Calculated properties

Calculations on an ordered monolayer of the thiol C10H5F17S (R-SH → RS* + H*, R = 1H,1H,2H,2H-perfluorodecyl, H* on a surface anion) on bare wurtzite ZnO(10-10) with rev-vdW-DF2 (remark: this kind of calculation missed its lab check) yield a packing density with the lowest energy per molecule (out of 1.99, 2.39 and 2.98) of 1.99 molecules/nm². Calculations on an ordered monolayer of the thiol C4H10S (R-SH → RS* + ½ H2, R = butyl) on bare Rh(111) surface with rev-vdW-DF2 (remark: this kind of calculation missed its lab check) yield a packing density with the lowest energy per molecule (out of 4.02, 4.6 and 5.36) of 4.02 molecules/nm². Calculations on an ordered monolayer of the carboxylic acid C13H26O2 (R-COOH → RCOO* + H*, R = dodecyl, H* on a surface anion) on bare monoclinic ZrO2(-111) with optB88-vdW on rev-vdW-DF2 geometries (remark: this kind of calculation missed its lab check) yield a packing density with the lowest energy per molecule (out of 2.25 and 4.51) of 2.25 molecules/nm². With BEEF-vdW on rev-vdW-DF2 geometries, we obtain for an ordered monolayer of the sulfonic acid C18H38O3S (R-SO3H → RSO3* + H*, R = octadecyl, H* on a surface anion) on bare Cu2O(111) (remark: this kind of calculation missed its lab check; a non-stoichiometric surface may be more stable; at one density or more, not every molecule is bonded to the surface; at one density or more, protons moved, so the layer isn't quite the equation's product; at one density or more, includes a rearrangement of the surface) a packing density with the lowest energy per molecule (out of 3.23 and 4.84) of 3.23 molecules/nm². Calculations on an ordered monolayer of the alcohol C18H38O (R-OH → RO* + H*, R = octadecyl, H* on a surface anion) on adsorbate-free monoclinic HfO₂(1̄11) surface with optB88-vdW on rev-vdW-DF2 geometries (remark: this kind of calculation missed its lab check; at one density or more, protons moved, so the layer isn't quite the equation's product) yield a packing density with the lowest energy per molecule (out of 2.29 and 4.58) of 2.29 molecules/nm². With optB88-vdW on rev-vdW-DF2 geometries, we obtain for an ordered monolayer of the alkene C20H40 (Si-H* + R-CH=CH2 → Si-CH2CH2R*, R = octadecyl) on (111) face of Si with one Si–H bond per top-layer atom (remark: this kind of calculation missed its lab check) a packing density with the lowest energy per molecule (out of 3.13, 3.91 and 5.21) of 3.91 molecules/nm². With r2SCAN+rVV10 on rev-vdW-DF2 geometries, we obtain for an ordered monolayer of the thiol C12H26S (R-SH → RS* + ½ H2, R = dodecyl) on bare Au(111) (remark: this kind of calculation missed its lab check; without the metal adatoms that real thiolates bind; without the herringbone reconstruction) a packing density with the lowest energy per molecule (out of 3.92, 4.58 and 5.49) of 4.58 molecules/nm². With r2SCAN+rVV10 on rev-vdW-DF2 geometries, we obtain for an ordered monolayer of the amine C8H19N (R-NH2 → RNH2*, R = octyl) on adsorbate-free monoclinic WO₃(001) surface (remark: this kind of calculation missed its lab check) a packing density with the lowest energy per molecule (out of 1.84 and 3.69) of 1.84 molecules/nm². Calculations on an ordered monolayer of the silanetriol C7H10O3Si (O-H* + R-Si(OH)3 → O-Si(OH)2R* + H2O, R = benzyl) on α-cristobalite SiO2(101) with 4.9 single silanols per nm² with rev-vdW-DF2 (remark: this kind of calculation missed its lab check; the silanes aren't cross-linked) yield a packing density with the lowest energy per molecule (out of 2.45 and 4.9) of 2.45 molecules/nm². Calculations on an ordered monolayer of the thiol C8H18S (R-SH → RS* + H*, R = octyl, H* on a surface anion) on clean anatase TiO₂(101) surface with r2SCAN+rVV10 on rev-vdW-DF2 geometries (remark: this kind of calculation missed its lab check; at one density or more, protons moved, so the layer isn't quite the equation's product) yield a packing density with the lowest energy per molecule (out of 2.58, 3.45 and 5.17) of 2.58 molecules/nm². Calculations on an ordered monolayer of the amine C4H11N (R-NH2 → RNH2*, R = butyl) on bare Ru(0001) surface with r2SCAN+rVV10 on rev-vdW-DF2 geometries (remark: this kind of calculation missed its lab check) yield a packing density with the lowest energy per molecule (out of 3.97, 4.54 and 5.29) of 3.97 molecules/nm². With BEEF-vdW on rev-vdW-DF2 geometries, we obtain for an ordered monolayer of the thiol C6H5F9S (R-SH → RS* + ½ H2, R = 1H,1H,2H,2H-perfluorohexyl) on bare Cu(111) surface (remark: this kind of calculation missed its lab check; without the metal adatoms that real thiolates bind) a packing density with the lowest energy per molecule (out of 2.6, 3.04 and 3.64) of 3.04 molecules/nm². With r2SCAN+rVV10 on rev-vdW-DF2 geometries, we obtain for an ordered monolayer of the sulfonic acid C12H26O3S (R-SO3H → RSO3* + ½ H2, R = dodecyl) on bare W(110) surface (remark: this kind of calculation missed its lab check) a packing density with the lowest energy per molecule (out of 3.54, 4.04 and 4.72) of 4.72 molecules/nm². Calculations on an ordered monolayer of the amine C10H6F17N (R-NH2 → RNH2*, R = 1H,1H,2H,2H-perfluorodecyl) on clean α-Al₂O₃(0001) surface with optB88-vdW on rev-vdW-DF2 geometries (remark: this kind of calculation missed its lab check) yield a packing density with the lowest energy per molecule (out of 2.04, 2.56 and 3.41) of 2.04 molecules/nm². With BEEF-vdW on rev-vdW-DF2 geometries, we obtain for an ordered monolayer of the amine C12H27N (R-NH2 → RNH2*, R = dodecyl) on bare TiN(100) surface (remark: this kind of calculation missed its lab check) a packing density with the lowest energy per molecule (out of 3.2, 3.74 and 4.48) of 4.48 molecules/nm². Calculations on an ordered monolayer of the carboxylic acid C7H6O2 (R-COOH → RCOO* + ½ H2, R = phenyl) on bare Co(0001) surface with BEEF-vdW on rev-vdW-DF2 geometries (remark: this kind of calculation missed its lab check) yield a packing density with the lowest energy per molecule (out of 3.17, 3.81 and 4.76) of 4.76 molecules/nm².